ZB InAs, Sb substitutional on As (Sb_As), neutral; PBEsol (remark: the host's gap nearly or wholly closes in this functional); Sb–In stretching force constant for the 4 nearest In neighbors 5.5 eV/Å²